DFT results

| formula | symmetry | functional | remark | result |
|---|---|---|---|---|
| rhombohedral ScTl2CsCl6 | R-3 | r2SCAN+SOC | - | valence-band spin-splitting energy 0.00 meV; valence-band linear Rashba/Dresselhaus spin-splitting coefficient 0.00 eV Å; spin-orbit split-off energy of the conduction band 0.13 eV; spin splitting ΔCB 0.00 meV; spin-splitting coefficient αCB 0.00 eV Å |
| CaRu2C2 | Fddd | DFT (r2SCAN) | - | colour parameter L* 76; CIE 1976 a* coordinate -1; CIELAB yellow-blue coordinate b* 3; C* 3 |
| triclinic C16H17IN2O3 | P-1 | r2SCAN+rVV10 | - | calculated lowest direct energy gap with spin–orbit effects 3.38 eV |
| tetragonal MgAgCsTe2 | I-4m2 | r2SCAN+rVV10 | - | E(VB) − E(VB−1) 0.00 eV |
| hexagonal CrMg6N5 | P6_3/mcm | DFT (r2SCAN) | - | energy offset ΔE to the next same-spin valence band 0.69 eV |
| tetragonal Ac3Cu2CmO8 | P4mm | r2SCAN+U | - | net magnetic moment 0.00 μB per formula unit |
| tetragonal Bi3ZnPd12 | P4/mmm | DFT (r2SCAN) | metallic, and in good metals electrons carry most of the heat | B/G 3.31; compressional wave velocity 4.09 km s⁻¹; transverse acoustic velocity 1.90 km s⁻¹; average speed of sound 2.14 km s⁻¹; θ_Debye 250 K; minimum lattice thermal conductivity κ_min 0.68 W/m·K |
| Zr2TaB6 | P6/mmm | DFT (r2SCAN) | - | Fermi-level density of states 0.20 per eV per atom |
| cubic Co4Ca3P4 | I-43m | DFT (r2SCAN) | - | reflectivity for light of wavelength 450 nm 48 %; reflectivity for light of wavelength 550 nm 47 %; reflectivity for light of wavelength 633 nm 47 %; reflectivity for light of wavelength 650 nm 47 % |
| triclinic AgS2O6F2 | P-1 | r2SCAN+rVV10 | - | effective mass of electrons 11.00 m₀ |
| monoclinic VU2K2Se6 | C2/m | hybrid DFT (HSE06) | - | calculated minimum vertical gap between the valence and conduction bands 1.85 eV |
| trigonal Ti4Si2CN | P-3m1 | DFT (r2SCAN) | - | modulus of elasticity in shear 128 GPa; E-modulus 312 GPa; Poisson's ratio ν 0.22; calculated density 4.53 g/cc; bulk modulus (K) 182 GPa; Ranganathan–Ostoja-Starzewski anisotropy index 0.18 |